Relaxed structures from a DFT study of interstitial O near the interface of ZrO2/SiO2 on Si(001)

They can include metastable forms and reference structures, such as a clean host or a free molecule. Learned potentials proposed many of the starting structures, and made any amorphous part.

A periodic cell (H4O131Si122Zr33), relaxed in r2SCAN:
290
Lattice="10.8885 0 0 0 10.8885 0 1.0815 -0.3679 38.1182" pbc="T T T"
O 2.902 2.723 0.159
Si 4.076 3.857 0.284
O 8.405 8.156 0.265
Si 9.55 9.313 0.34
Si 1.646 1.72 0.444
Si 2.073 7.048 0.38
Si 4.171 9.39 0.444
Si 7.572 1.814 0.6
Si 9.253 3.586 0.647
Si 7.314 6.992 0.58
Si 2.892 0.051 1.644
Si 0.324 8.152 1.579
Si 5.729 2.799 1.667
Si 3.087 5.463 1.734
Si 8.54 0.046 1.769
Si 5.699 8.202 1.777
Si 0.167 2.761 1.89
Si 8.399 5.391 1.864
Si 4.334 1.389 3.001
Si 9.868 6.807 3.048
Si 1.601 9.535 3.038
Si 1.623 4.163 3.098
Si 7.092 9.584 3.087
Si 9.843 1.31 3.243
Si 6.983 4.11 3.191
Si 4.4 6.805 3.151
Si 5.684 0.037 4.419
Si 2.988 2.743 4.406
Si 2.976 8.19 4.422
Si 8.465 8.174 4.406
Si 8.402 2.716 4.482
Si 0.285 5.492 4.484
Si 0.316 10.838 4.529
Si 5.699 5.472 4.565
Si 1.662 1.379 5.822
Si 7.035 1.369 5.822
Si 4.305 4.087 5.836
Si 9.787 4.101 5.814
Si 7.111 6.843 5.837
Si 1.631 6.851 5.824
Si 4.341 9.55 5.8
Si 9.791 9.505 5.835
Si 3.001 0.022 7.196
Si 8.413 0.001 7.153
Si 0.264 2.731 7.168
Si 5.686 2.735 7.176
Si 2.965 5.474 7.176
Si 8.442 5.456 7.2
Si 0.258 8.162 7.201
Si 5.714 8.196 7.174
Si 9.765 1.366 8.516
Si 1.609 4.119 8.53
Si 7.045 4.088 8.536
Si 4.345 6.814 8.533
Si 1.617 9.534 8.538
Si 7.076 9.551 8.543
Si 4.36 1.385 8.561
Si 9.791 6.814 8.576
Si 5.737 0.028 9.906
Si 11.1 -0.019 9.872
Si 8.389 2.71 9.891
Si 2.997 2.786 9.877
Si 5.693 5.448 9.904
Si 11.14 5.444 9.923
Si 2.993 8.182 9.896
Si 8.411 8.18 9.919
Si 1.601 1.385 11.118
Si 9.722 4.088 11.237
Si 4.393 9.541 11.237
Si 7.065 1.362 11.328
Si 4.357 4.107 11.315
Si 1.623 6.822 11.258
Si 7.031 6.82 11.266
Si 9.745 9.54 11.311
Si 3.006 0.089 12.446
Si 11.094 2.658 12.477
Si 2.998 5.513 12.647
Si 8.376 5.462 12.621
Si 11.145 8.171 12.622
Si 8.363 -0.037 12.739
Si 5.713 2.728 12.704
Si 5.714 8.184 12.671
Si 1.559 4.043 13.757
Si 1.702 9.609 13.784
Si 4.312 1.314 13.983
Si 9.813 1.329 13.973
Si 9.765 6.817 13.982
Si 7.044 4.124 14.076
Si 4.283 6.922 14.085
Si 7.028 9.485 14.198
Si 2.647 2.514 15.113
Si 10.968 5.183 15.125
Si 0.583 0.181 15.2
Si 8.755 2.97 15.241
Si 3.303 8.77 15.266
Si 5.12 10.399 15.292
Si 5.871 5.768 15.355
Si 8.26 7.85 15.501
O 1.595 1.382 15.656
O 9.876 4.082 15.732
O 7.082 6.764 15.814
H 0.872 5.81 16.206
O 3.062 3.333 16.454
O 8.192 2.197 16.568
O 11.211 10.234 16.592
H 5.399 -0.061 16.693
O 2.501 8.634 16.725
O 5.113 5.416 16.756
O 8.922 8.121 16.986
Si 1.293 9.351 17.568
O 6.476 3.568 17.93
Si 2.584 3.391 17.999
O 10.024 5.927 18.016
Si 7.86 2.735 18.059
O 1.063 3.992 18.116
Si 5.306 4.66 18.162
Si 9.786 7.518 18.232
O 11.232 8.246 18.269
O 2.656 1.909 18.615
O 9.221 3.493 18.554
O 3.822 4.217 18.678
Si 10.498 4.516 18.681
O 1.977 10.261 18.716
O 7.447 1.53 19.027
O 5.924 5.592 19.334
Si 2.052 0.756 19.555
O 8.992 7.757 19.654
O 11.434 1.248 19.932
O 6.617 10.114 20.025
Si 7.51 0.568 20.309
O 10.726 4.778 20.253
O 9.1 0.252 20.5
O 2.926 0.569 20.898
Si 6.351 5.21 20.852
Si 10.371 1.024 21.107
O 7.802 4.566 21.12
Si 9.172 8.017 21.251
Zr 5.934 8.831 21.355
O 5.266 4.16 21.483
O 6.324 6.676 21.562
O 10.356 8.974 21.601
O 7.049 1.228 21.703
O 3.231 5.755 21.733
O 10.006 2.416 21.923
Zr 9.704 4.478 21.861
O 4.086 8.237 21.953
O 9.302 6.616 22.113
O 7.826 8.607 22.061
O 2.832 3.14 22.198
Si 3.873 4.36 22.247
O 1.496 7.655 22.244
O 11.032 0.288 22.396
Si 2.974 7.172 22.455
O 5.299 10.323 22.635
Zr 3.137 1.023 22.819
O 11.276 4.822 23.204
Zr 11.532 9.219 23.192
Zr 7.554 6.647 23.384
O 2.535 9.953 23.363
Zr 6.554 0.867 23.606
O 4.865 1.972 23.672
O 1.587 1.809 23.821
O 3.833 4.583 23.905
O 6.438 5.024 23.909
Zr 10.403 1.539 24.033
O 8.832 4.879 23.993
O 8.384 2.007 24.073
O 3.304 7.192 24.124
O 5.85 7.632 24.111
Zr 1.828 3.829 24.223
Zr 4.393 9.206 24.217
Zr 10.393 6.021 24.825
O 11.429 7.831 24.776
O 10.596 10.606 24.825
O 8.696 7.466 24.854
O 6.212 10.149 24.954
Zr 7.494 3.629 25.125
Zr 4.995 5.941 25.073
O 3.693 0.314 25.17
O 10.95 3.096 25.326
O 6.559 1.68 25.636
O 1.348 5.466 25.567
Zr 4.507 2.212 25.828
O 2.68 3.029 25.987
O 5.566 4.021 26.031
Zr 2.104 7.306 26.134
O 3.687 8.751 26.134
O 6.666 6.276 26.422
O 3.729 6.013 26.634
O 8.556 9.772 26.614
O 9.733 5.995 26.703
Zr 6.757 -0.226 26.854
Zr 8.257 7.597 26.867
Zr 10.476 10.416 26.905
O 1.435 0.79 26.979
O 7.969 3.754 27.036
O 1.25 9.126 27
Zr 2.994 10.46 27.025
O 9.887 1.471 27.135
Zr 0.895 2.741 27.235
O 4.684 0.877 27.462
O 6.438 8.822 27.677
Zr 6.456 4.909 27.997
O 9.94 7.958 28.12
O 1.844 6.855 28.192
O 7.239 1.128 28.31
O 10.357 3.936 28.337
O 2.212 3.743 28.447
Zr 8.862 2.486 28.547
O 4.857 3.649 28.544
Zr 3.318 5.454 28.636
O 7.967 6.206 28.675
Zr 9.907 5.884 28.891
O 5.174 6.374 28.993
O 2.764 9.669 29.009
O 10.564 10.344 29.012
Zr 11.682 8.52 29.131
Zr 5.556 1.869 29.337
O 11.701 1.87 29.506
O 7.236 3.454 29.545
Zr 5.776 8.308 29.539
O 5.392 10.496 29.814
O 3.665 1.497 30.018
O 10.994 6.969 30.277
Zr 2.268 2.941 30.364
O 9.175 1.862 30.463
O 2.807 5.083 30.527
O 7.413 8.281 30.535
Zr 3.583 10.347 30.676
Zr 10.834 0.485 30.759
O 9.434 4.656 30.919
O 0.885 9.393 31.041
O 4.417 8.462 31.052
O 5.749 2.546 31.403
Zr 7.83 3.227 31.564
O 1.884 0.869 31.794
O 0.916 3.692 31.795
Si 10.455 4.517 32.147
Si 7.701 8.463 32.11
O 3.365 3.338 32.29
O 7.097 4.952 32.321
O 2.28 7.247 32.441
O 9.145 7.909 32.442
Zr 11.143 7.951 32.366
O 9.823 0.078 32.471
O 7.391 9.983 32.541
Zr 2.326 5.183 32.607
O 4.436 5.895 32.594
Si 4.732 2.592 32.685
O 7.748 1.716 32.832
O 11.099 5.844 32.797
O 3.15 9.801 32.839
O 6.553 7.576 32.924
O 4.22 1.074 33.014
Si 8.363 0.264 33.134
Zr 4.026 7.911 33.136
Si 2.706 0.441 33.156
O 9.726 3.616 33.316
Si 6.684 5.999 33.423
O 5.081 5.906 33.922
O 5.405 3.248 34.012
O 11.251 8.794 34.175
O 1.946 0.715 34.523
O 2.42 5.269 34.58
O 7.544 5.861 34.746
O 8.286 0.111 34.761
Si 10.038 3.439 34.953
O 3.379 7.688 35.006
O 11.541 2.82 35.261
O 3.496 2.504 35.532
O 8.8 2.572 35.501
Si 1.981 1.895 35.645
Si 5.118 2.784 35.558
O 9.879 4.921 35.575
Si 2.475 6.487 35.645
O 9.397 7.53 35.553
Si 10.868 8.236 35.631
O 6.228 1.584 35.746
Si 7.842 1.281 35.784
Si 8.752 6.077 35.79
O 11.895 7.053 36.016
O 5.444 3.813 36.791
O 10.909 9.312 36.873
O 1.903 1.226 37.122
O 2.952 5.89 37.083
O 8.041 5.965 37.24
O 8.211 0.799 37.273
H 10.838 3.635 37.442
H 5.905 9.601 37.357
O 4.177 7.884 38.074

A periodic cell (H4O131Si122Zr33, charge +1, net moment 1 μB), relaxed in r2SCAN:
290
Lattice="10.8885 0 0 0 10.8885 0 1.0815 -0.3679 38.1182" pbc="T T T"
O 2.899 2.73 0.184
Si 4.076 3.861 0.27
O 8.407 8.161 0.289
Si 9.553 9.316 0.326
Si 1.643 1.722 0.433
Si 2.077 7.047 0.362
Si 4.177 9.395 0.432
Si 7.575 1.817 0.584
Si 9.259 3.591 0.634
Si 7.317 6.991 0.57
Si 2.897 0.054 1.643
Si 0.329 8.153 1.578
Si 5.732 2.801 1.667
Si 3.087 5.466 1.735
Si 8.541 0.05 1.767
Si 5.701 8.205 1.775
Si 0.165 2.763 1.891
Si 8.405 5.388 1.863
Si 4.337 1.392 2.993
Si 9.872 6.809 3.039
Si 1.603 9.538 3.03
Si 1.625 4.164 3.09
Si 4.4 6.809 3.144
Si 7.095 9.586 3.078
Si 9.842 1.313 3.24
Si 6.984 4.112 3.186
Si 5.688 0.04 4.419
Si 2.99 2.744 4.408
Si 2.977 8.194 4.425
Si 8.467 8.175 4.407
Si 8.402 2.72 4.487
Si 0.285 5.492 4.485
Si 0.316 10.84 4.529
Si 5.699 5.474 4.564
Si 1.662 1.379 5.818
Si 7.036 1.37 5.82
Si 4.308 4.089 5.833
Si 9.789 4.103 5.812
Si 7.112 6.844 5.832
Si 1.632 6.851 5.82
Si 9.793 9.506 5.831
Si 4.343 9.553 5.795
Si 3.002 0.023 7.199
Si 8.415 0.001 7.158
Si 0.266 2.732 7.173
Si 5.687 2.736 7.181
Si 2.967 5.474 7.181
Si 8.442 5.458 7.205
Si 0.259 8.163 7.205
Si 5.715 8.197 7.178
Si 9.765 1.367 8.516
Si 1.61 4.12 8.531
Si 7.047 4.09 8.537
Si 4.347 6.816 8.532
Si 1.618 9.535 8.537
Si 7.076 9.551 8.543
Si 4.36 1.386 8.561
Si 9.79 6.815 8.575
Si 5.737 0.029 9.913
Si 11.1 -0.018 9.878
Si 8.39 2.71 9.9
Si 2.997 2.787 9.885
Si 5.694 5.449 9.912
Si 11.14 5.445 9.929
Si 2.994 8.184 9.902
Si 8.411 8.18 9.927
Si 1.603 1.383 11.12
Si 9.723 4.091 11.239
Si 4.395 9.54 11.238
Si 7.064 1.362 11.332
Si 4.358 4.107 11.319
Si 1.624 6.823 11.258
Si 7.031 6.82 11.271
Si 9.745 9.54 11.313
Si 3.007 0.089 12.457
Si 11.095 2.658 12.487
Si 8.376 5.461 12.635
Si 11.144 8.17 12.63
Si 8.361 -0.039 12.747
Si 5.713 2.729 12.714
Si 2.998 5.515 12.654
Si 5.715 8.185 12.682
Si 1.558 4.047 13.76
Si 1.703 9.605 13.786
Si 4.313 1.314 13.99
Si 9.813 1.326 13.973
Si 9.766 6.817 13.988
Si 7.044 4.122 14.083
Si 4.28 6.925 14.088
Si 7.028 9.486 14.205
Si 2.645 2.519 15.124
Si 10.972 5.185 15.139
Si 0.583 0.176 15.211
Si 8.755 2.964 15.256
Si 3.301 8.772 15.28
Si 5.123 10.403 15.305
Si 5.867 5.768 15.369
Si 8.264 7.849 15.514
O 1.592 1.382 15.647
O 9.879 4.078 15.723
O 7.083 6.764 15.804
H 0.879 5.811 16.215
O 3.056 3.339 16.457
O 8.194 2.187 16.573
O 11.213 10.226 16.592
H 5.409 -0.055 16.703
O 2.497 8.631 16.727
O 5.102 5.426 16.761
O 8.926 8.12 16.99
Si 1.292 9.347 17.583
O 6.477 3.576 17.896
Si 2.58 3.391 18.011
O 10.023 5.923 18.006
Si 7.854 2.737 18.066
O 1.059 3.994 18.113
Si 5.307 4.66 18.168
Si 9.785 7.511 18.244
O 11.231 8.239 18.27
O 9.219 3.492 18.546
O 2.653 1.903 18.608
O 3.823 4.215 18.678
Si 10.495 4.517 18.69
O 1.98 10.262 18.716
O 7.423 1.541 19.032
O 5.932 5.587 19.332
Si 2.054 0.757 19.564
O 8.986 7.75 19.654
O 11.436 1.248 19.931
O 6.614 10.113 20.02
Si 7.505 0.567 20.311
O 10.723 4.785 20.255
O 9.099 0.26 20.476
O 2.932 0.569 20.898
Si 6.355 5.212 20.857
Si 10.366 1.026 21.103
O 7.805 4.563 21.113
Si 9.17 8.019 21.254
Zr 5.933 8.836 21.362
O 5.267 4.162 21.48
O 6.33 6.68 21.558
O 10.361 8.974 21.584
O 7.054 1.222 21.707
O 3.231 5.755 21.729
O 10.004 2.42 21.915
Zr 9.701 4.479 21.87
O 4.085 8.237 21.944
O 9.3 6.618 22.113
O 7.829 8.614 22.062
O 2.836 3.139 22.195
Si 3.874 4.361 22.247
O 1.496 7.655 22.237
O 11.018 0.286 22.393
Si 2.974 7.172 22.45
O 5.293 10.328 22.636
Zr 3.142 1.024 22.825
O 11.277 4.824 23.202
Zr 11.53 9.218 23.186
Zr 7.554 6.654 23.387
O 2.531 9.953 23.359
Zr 6.555 0.866 23.612
O 4.868 1.976 23.675
O 1.584 1.809 23.814
O 3.833 4.585 23.903
O 6.439 5.028 23.905
Zr 10.401 1.538 24.032
O 8.832 4.881 23.988
O 8.383 2.01 24.071
O 3.304 7.194 24.12
O 5.848 7.637 24.105
Zr 1.828 3.829 24.221
Zr 4.389 9.207 24.218
Zr 10.394 6.02 24.826
O 11.429 7.83 24.77
O 10.595 10.605 24.823
O 8.698 7.468 24.855
O 6.209 10.149 24.955
Zr 7.493 3.631 25.123
Zr 4.994 5.944 25.069
O 3.689 0.316 25.165
O 10.95 3.098 25.322
O 6.561 1.679 25.639
O 1.349 5.466 25.566
Zr 4.507 2.215 25.831
O 2.679 3.029 25.984
O 5.565 4.023 26.027
Zr 2.102 7.307 26.13
O 3.685 8.752 26.132
O 6.666 6.276 26.418
O 3.729 6.015 26.632
O 8.555 9.772 26.613
O 9.733 5.994 26.703
Zr 6.755 -0.23 26.855
Zr 8.256 7.598 26.867
Zr 10.474 10.418 26.9
O 1.432 0.791 26.977
O 7.967 3.753 27.035
O 1.246 9.126 26.997
Zr 2.99 10.462 27.021
O 9.885 1.473 27.13
Zr 0.892 2.742 27.229
O 4.682 0.874 27.461
O 6.44 8.816 27.676
Zr 6.453 4.908 27.993
O 9.938 7.955 28.121
O 1.839 6.852 28.19
O 7.237 1.125 28.31
O 10.355 3.935 28.338
O 2.21 3.742 28.446
Zr 8.859 2.485 28.542
O 4.855 3.643 28.536
Zr 3.315 5.454 28.63
O 7.964 6.204 28.674
Zr 9.905 5.883 28.887
O 5.172 6.37 28.992
O 2.76 9.666 29.004
O 10.561 10.343 29.01
Zr 11.68 8.52 29.125
Zr 5.554 1.867 29.331
O 11.699 1.868 29.506
O 7.232 3.451 29.543
Zr 5.779 8.303 29.536
O 5.388 10.487 29.808
O 3.664 1.492 30.02
O 10.99 6.971 30.28
Zr 2.268 2.937 30.36
O 9.171 1.86 30.462
O 2.807 5.082 30.526
O 7.415 8.279 30.536
Zr 3.58 10.341 30.668
Zr 10.831 0.484 30.754
O 9.43 4.652 30.922
O 0.887 9.392 31.037
O 4.417 8.456 31.053
O 5.749 2.54 31.402
Zr 7.828 3.223 31.556
O 1.883 0.867 31.795
O 0.916 3.69 31.794
Si 10.455 4.514 32.145
Si 7.699 8.463 32.111
O 3.364 3.336 32.29
O 7.1 4.947 32.326
Zr 11.139 7.945 32.349
O 2.279 7.245 32.441
O 9.823 0.075 32.471
O 9.142 7.91 32.454
O 7.386 9.983 32.542
Zr 2.325 5.182 32.595
O 4.437 5.89 32.593
Si 4.731 2.589 32.679
O 7.749 1.719 32.841
O 11.098 5.841 32.798
O 3.152 9.8 32.839
O 6.55 7.575 32.924
O 4.219 1.076 33.027
Si 8.362 0.264 33.129
Zr 4.026 7.91 33.124
Si 2.706 0.439 33.152
O 9.732 3.613 33.32
Si 6.681 5.999 33.42
O 5.08 5.903 33.924
O 5.403 3.248 34.009
O 11.259 8.785 34.171
O 1.948 0.713 34.523
O 2.414 5.264 34.578
O 7.54 5.865 34.749
O 8.288 0.108 34.76
Si 10.041 3.438 34.949
O 3.383 7.687 35.008
O 11.542 2.819 35.274
O 3.499 2.502 35.549
O 8.806 2.572 35.514
Si 5.119 2.783 35.547
Si 1.982 1.894 35.637
O 9.88 4.918 35.581
Si 2.478 6.486 35.631
O 9.402 7.529 35.568
Si 10.876 8.231 35.621
Si 7.843 1.281 35.773
O 6.23 1.588 35.754
Si 8.754 6.075 35.78
O 11.903 7.056 36.034
O 5.443 3.813 36.789
O 10.91 9.313 36.869
O 1.902 1.227 37.123
O 2.959 5.886 37.077
O 8.046 5.963 37.24
O 8.206 0.795 37.271
H 5.909 9.606 37.347
H 10.858 3.653 37.441
O 4.18 7.888 38.081

A periodic cell (H4O131Si122Zr33, charge -1, net moment 1 μB), relaxed in r2SCAN:
290
Lattice="10.8885 0 0 0 10.8885 0 1.0815 -0.3679 38.1182" pbc="T T T"
Si 2.131 6.998 0.338
Si 1.752 1.728 0.399
O 3.025 2.725 0.388
Si 4.139 3.906 0.402
O 8.472 8.186 0.356
Si 9.613 9.342 0.372
Si 4.226 9.365 0.433
Si 7.405 6.968 0.52
Si 7.599 1.839 0.577
Si 9.319 3.574 0.638
Si 0.389 8.128 1.605
Si 2.958 0.034 1.65
Si 8.554 0.062 1.793
Si 5.798 2.803 1.767
Si 3.092 5.473 1.847
Si 5.758 8.159 1.751
Si 0.217 2.718 1.875
Si 8.461 5.372 1.868
Si 4.383 1.367 3.025
Si 1.66 9.525 3.047
Si 1.634 4.13 3.126
Si 9.914 6.793 3.057
Si 7.123 9.558 3.079
Si 7.06 4.117 3.238
Si 4.446 6.822 3.181
Si 9.881 1.308 3.255
Si 5.727 0.011 4.445
Si 3.024 2.721 4.435
Si 8.502 8.16 4.42
Si 8.463 2.714 4.529
Si 0.306 5.469 4.518
Si 3.026 8.199 4.465
Si 0.353 10.822 4.538
Si 5.742 5.471 4.593
Si 1.692 1.361 5.843
Si 7.079 1.352 5.837
Si 1.672 6.833 5.837
Si 4.383 9.547 5.842
Si 9.83 9.49 5.845
Si 4.344 4.074 5.85
Si 9.828 4.093 5.866
Si 7.149 6.838 5.863
Si 3.032 0.014 7.23
Si 8.454 -0.016 7.177
Si 0.306 2.714 7.206
Si 5.723 2.718 7.195
Si 8.47 5.448 7.238
Si 3.003 5.457 7.199
Si 0.293 8.145 7.22
Si 5.753 8.184 7.211
Si 9.798 1.35 8.543
Si 4.392 1.379 8.587
Si 1.648 4.106 8.559
Si 7.074 4.074 8.561
Si 4.378 6.8 8.557
Si 9.824 6.804 8.602
Si 1.647 9.519 8.56
Si 7.114 9.541 8.571
Si 5.768 0.019 9.93
Si 11.132 -0.036 9.901
Si 8.419 2.694 9.917
Si 3.031 2.775 9.913
Si 0.282 5.43 9.949
Si 5.72 5.431 9.933
Si 3.023 8.167 9.92
Si 8.444 8.166 9.95
Si 1.63 1.371 11.146
Si 4.386 4.096 11.349
Si 9.75 4.073 11.26
Si 1.651 6.809 11.28
Si 7.059 6.803 11.291
Si 4.42 9.532 11.254
Si 9.776 9.526 11.34
Si 7.092 1.352 11.354
Si 3.034 0.074 12.474
Si 11.118 2.643 12.506
Si 8.399 5.44 12.649
Si 11.173 8.153 12.649
Si 5.742 2.716 12.736
Si 3.022 5.504 12.675
Si 5.737 8.175 12.687
Si 8.388 -0.05 12.762
Si 1.581 4.034 13.782
Si 1.728 9.593 13.808
Si 4.338 1.304 14.01
Si 9.831 1.315 13.999
Si 9.787 6.797 14
Si 7.067 4.109 14.112
Si 4.304 6.923 14.103
Si 7.049 9.473 14.212
Si 2.668 2.505 15.139
Si 0.601 0.162 15.223
Si 10.989 5.169 15.156
Si 8.771 2.944 15.285
Si 3.327 8.769 15.302
Si 5.151 10.392 15.319
Si 5.883 5.763 15.375
Si 8.281 7.838 15.509
O 1.615 1.366 15.653
O 9.899 4.06 15.742
O 7.102 6.754 15.819
H 0.899 5.804 16.224
O 3.064 3.318 16.478
O 8.212 2.162 16.601
O 11.233 10.222 16.608
H 5.444 -0.068 16.716
O 5.088 5.431 16.751
O 2.53 8.648 16.753
O 8.957 8.133 16.968
Si 1.315 9.353 17.609
O 6.467 3.576 17.842
Si 2.573 3.387 18.029
O 10.018 5.927 17.992
Si 7.837 2.738 18.083
O 1.05 3.993 18.103
Si 5.304 4.66 18.158
Si 9.798 7.518 18.235
O 11.256 8.224 18.264
O 2.632 1.911 18.646
O 9.202 3.504 18.551
O 3.82 4.22 18.677
Si 10.487 4.523 18.692
O 1.977 10.274 18.747
O 7.363 1.579 19.072
O 5.955 5.582 19.301
Si 2.035 0.765 19.615
O 8.984 7.787 19.622
O 11.405 1.242 19.949
O 6.554 10.142 20.062
O 10.731 4.805 20.244
Si 7.448 0.593 20.354
O 9.05 0.305 20.476
Si 6.357 5.25 20.845
O 2.903 0.595 20.949
Si 10.32 1.055 21.117
O 7.801 4.589 21.104
Si 9.167 8.069 21.224
Zr 5.88 8.873 21.435
O 5.242 4.22 21.452
O 6.338 6.736 21.497
O 10.37 9.014 21.531
O 3.183 5.796 21.672
O 4.011 8.262 21.709
O 7.005 1.231 21.754
O 9.982 2.464 21.91
Zr 9.707 4.523 21.876
O 7.842 8.658 22.049
O 9.297 6.659 22.064
O 2.832 3.174 22.196
Si 3.845 4.421 22.215
O 1.457 7.694 22.219
O 10.934 0.305 22.414
Si 2.95 7.236 22.372
O 5.188 10.387 22.695
Zr 3.163 1.072 22.884
O 11.273 4.88 23.199
Zr 11.5 9.244 23.184
Zr 7.568 6.737 23.344
O 2.499 9.982 23.388
Zr 6.487 0.884 23.677
O 4.858 2.046 23.707
O 1.544 1.836 23.787
O 6.431 5.133 23.804
O 3.792 4.691 23.855
O 8.824 4.907 23.951
O 3.306 7.297 24.047
O 5.822 7.749 23.968
Zr 10.369 1.553 24.055
O 8.344 2.01 24.057
Zr 1.829 3.849 24.205
Zr 4.33 9.303 24.306
O 8.701 7.484 24.837
O 11.405 7.828 24.76
O 10.581 10.614 24.82
Zr 10.364 6.012 24.868
Zr 7.452 3.657 25.011
Zr 4.977 6.03 24.981
O 6.185 10.145 25.018
O 3.683 0.366 25.21
O 10.924 3.157 25.289
O 1.326 5.483 25.596
O 6.517 1.696 25.67
O 5.564 4.096 25.848
O 2.666 3.045 25.929
Zr 4.521 2.256 26.044
Zr 2.068 7.335 26.122
O 3.655 8.768 26.183
O 6.611 6.333 26.352
O 3.717 6.052 26.567
O 8.534 9.751 26.609
O 9.662 6.024 26.738
O 7.975 3.784 26.909
Zr 8.227 7.612 26.86
Zr 10.433 10.454 26.908
Zr 6.699 10.61 26.936
O 1.42 0.815 26.963
O 1.184 9.127 27.022
O 9.871 1.52 27.059
Zr 2.933 10.443 27.127
Zr 0.849 2.754 27.198
O 4.739 0.654 27.494
Zr 6.388 4.796 27.813
O 6.5 8.759 27.854
O 4.893 3.301 28.052
O 7.299 1.133 28.236
O 1.811 6.885 28.177
O 9.838 7.935 28.21
O 10.313 4.005 28.345
O 2.215 3.669 28.375
Zr 8.865 2.508 28.533
Zr 3.174 5.428 28.553
O 7.761 6.302 28.683
Zr 9.753 5.902 28.982
O 5.12 6.059 28.979
O 10.502 10.361 28.972
O 2.715 9.708 29.078
Zr 11.595 8.525 29.172
Zr 5.572 1.779 29.302
O 11.566 1.878 29.448
O 7.208 3.512 29.425
Zr 6.025 7.801 29.58
O 3.589 1.469 29.865
O 5.608 -0.202 29.951
Zr 2.165 2.885 30.337
O 10.929 6.918 30.28
O 9.104 1.898 30.43
O 2.781 4.996 30.417
Zr 3.833 10.347 30.649
Zr 10.713 0.478 30.779
O 7.387 7.93 30.928
O 4.595 8.384 30.888
O 9.311 4.697 30.992
O 11.503 9.372 31.051
O 5.636 2.685 31.19
Zr 7.697 3.25 31.516
O 11.739 3.78 31.669
O 1.659 0.916 31.827
O 3.248 3.246 32.246
Si 10.421 4.556 32.166
O 9.595 0 32.405
O 2.197 7.295 32.364
O 4.196 0.917 32.46
Si 4.653 2.506 32.487
O 6.971 4.806 32.487
Zr 11.078 7.955 32.456
Si 7.591 8.232 32.505
O 7.549 1.616 32.617
Zr 2.408 5.232 32.55
O 4.3 5.904 32.607
O 3.067 9.753 32.672
O 11.054 5.878 32.82
O 9.103 7.872 32.811
O 7.216 9.783 32.827
Si 2.695 0.409 32.997
Zr 4.07 7.783 32.966
Si 8.16 0.216 33.12
O 6.427 7.317 33.331
O 9.845 3.604 33.385
O 5.347 2.849 33.834
Si 6.642 5.68 33.791
O 11.366 8.934 34.214
O 2.433 0.891 34.488
O 2.318 5.319 34.56
O 8.063 5.784 34.568
O 8.172 0.337 34.751
O 5.637 5.028 34.867
O 3.694 7.543 34.937
Si 10.351 3.491 34.96
O 11.852 2.894 35.195
Si 5.342 3.458 35.419
Si 2.356 2.111 35.576
Si 2.648 6.492 35.595
O 9.262 2.548 35.658
O 3.711 2.964 35.658
O 10.25 4.954 35.662
O 9.672 7.548 35.681
Si 11.079 8.356 35.674
Si 7.98 1.565 35.782
O 6.602 2.365 35.788
Si 9.066 6.065 35.753
O 1.341 7.323 36.106
O 2.185 1.324 37.026
O 11.001 9.417 36.953
O 5.487 4.074 37.067
O 3.039 5.834 37.067
O 8.246 5.953 37.175
O 8.176 0.888 37.267
H 5.95 9.58 37.348
H 10.967 3.654 37.475
O 4.216 7.864 38.108
